r2SCAN gives hexagonal SiC (4H, P6₃mc) containing 7.6×10²⁰ Sb atoms/cm³ in place of 1.56% of the C atoms (periodic array of neutral dopants, site beside 4 Si (hexagonal), at the undoped r2SCAN lattice, site symmetry 3m) (remark: not checked against measurements; another form is close in energy, and other methods may prefer it) an average distance from Sb to its nearest neighbors of 2.313 angstrom, a shortest Sb nearest-neighbor distance of 2.310 angstrom, a maximum Sb–ligand bond length of 2.321 angstrom, a Sb off-centering distance of 0.01 angstrom, an average first-shell distance around the replaced atom in the undoped lattice of 1.886 angstrom and an average linear lattice strain if the cell were allowed to relax of 0.582 %.
r2SCAN gives tetragonal SnO2 (P42/mnm) with 6.25% of the Sn atoms replaced by Sb (1.7×10²¹ cm⁻³) (periodic array of neutral dopants, at the undoped r2SCAN lattice, site symmetry mmm) (remark: not checked against measurements) an average distance from Sb to its nearest neighbors of 2.013 angstrom, a shortest Sb nearest-neighbor distance of 2.008 angstrom, a maximum Sb–ligand bond length of 2.016 angstrom, a Sb off-centering distance of 0.00 angstrom and an average first-shell distance around the replaced atom in the undoped lattice of 2.064 angstrom.
r2SCAN gives Sb-substituted SiGe (F-43m, 0.926% Sb occupancy on the Si site, 2.2×10²⁰ cm⁻³) (atomically ordered alloy, regular array of charge-neutral dopants, local symmetry -43m, undoped lattice constants from r2SCAN) (remark: not checked against measurements) an average distance from Sb to its nearest neighbors of 2.616 angstrom, a Sb off-centering distance of 0.00 angstrom and an average first-shell distance around the replaced atom in the undoped lattice of 2.402 angstrom.
r2SCAN gives F-43m 3C-SiC with Sb impurities filling 6.25% of the C sites (N_Sb = 3.0×10²¹ cm⁻³) (neutral dopants in a periodic supercell, lattice constants fixed at the undoped r2SCAN values, -43m site symmetry) (remark: not checked against measurements) an average distance from Sb to its nearest neighbors of 2.313 angstrom, a Sb off-centering distance of 0.00 angstrom and an average first-shell distance around the replaced atom in the undoped lattice of 1.887 angstrom.